Calculated properties

GGA-PBE gives LaRu in #221 a net moment of 0.00 μB/atom. Experimentally, FeSi (phase not stated) has a saturation moment per atom of 0.1 μB (5 K, disordered alloy, per Fe atom, magnetisation measurements). r²SCAN predicts that B20 FeSi (remark: the magnetic order is undecided) has a net moment of 0.00 μB/atom. r2SCAN+rVV10 predicts that ScPd₃H in #221 has a net moment of 0.00 μB/atom. r²SCAN predicts that double perovskite Cs₂NaScBr₆ in #225 has a net moment of 0.00 μB/atom. optB86b-vdW gives CuCdI3 in R-3m a net moment of 0.00 μB/atom. r2SCAN+rVV10 predicts that vacancy-ordered double perovskite Cs2SnBr6 in Fm-3m has a net moment of 0.00 μB/atom. r²SCAN gives K2WO4 in C2/m a net moment of 0.00 μB/atom. r2SCAN+rVV10 predicts that BaLaI₅ in #11 has a net moment of 0.00 μB/atom. r²SCAN gives HfZr₂Ga₅Bi₂ in #139 a net moment of 0.00 μB/atom. r2SCAN+rVV10 gives Ca₂YF₇ in #5 a net moment of 0.00 μB/atom. r2SCAN+rVV10 predicts that Be₂Al₃As₃I₄ in #113 has a net moment of 0.00 μB/atom. r²SCAN predicts that Sc2Rh3Si5 in C2/c has a net moment of 0.00 μB/atom. r²SCAN gives Ba₂HgO₂Cl₂ in #64 a net moment of 0.00 μB/atom. r2SCAN+rVV10 gives TlOCl in #59 a net moment of 0.00 μB/atom. r2SCAN+U+rVV10 gives CrO(OH) in Cmc21 a net moment of 0.00 μB/atom. r²SCAN predicts that ZnSc₂Al₂O₇ in #160 has a net moment of 0.00 μB/atom. HSE06+D3 predicts that Cu₂ZnGeO₄ in #13 has a net moment of 0.00 μB/atom. r²SCAN predicts that CaYAlO₄ in #107 has a net moment of 0.00 μB/atom. r2SCAN+rVV10 predicts that KNa5P2 in Immm has a net moment of 0.00 μB/atom. vdW-DF3-opt2 gives BaCaN in P-3m1 a net moment of 0.00 μB/atom. r2SCAN+rVV10 gives ThI₂F₂ in #166 a net moment of 0.00 μB/atom. r2SCAN+rVV10 predicts that NiInAsO6 in P-31c has a net moment of 0.00 μB/atom. r²SCAN predicts that rock salt CaSe in #225 has a net moment of 0.00 μB/atom. r2SCAN+rVV10 gives YScS3 in Pnma a net moment of 0.00 μB/atom. GGA-PBE predicts that ScMgGa in P-62m has a net moment of 0.00 μB/atom. r²SCAN gives Ta₂Si in #140 a net moment of 0.00 μB/atom. r²SCAN gives CsLiTl₂O₄ in #160 a net moment of 0.00 μB/atom. r2SCAN+rVV10 gives Ag₈Ge in #63 a net moment of 0.00 μB/atom. GGA-PBE gives Ba7Bi3O2 in I4/mmm a net moment of 0.00 μB/atom. r²SCAN predicts that Sc₂RhGa in #225 has a net moment of 0.00 μB/atom. r²SCAN predicts that CaRh₂Ge₂ in #139 has a net moment of 0.00 μB/atom. r²SCAN gives BeAl₄B₂O₁₀ in #2 a net moment of 0.00 μB/atom.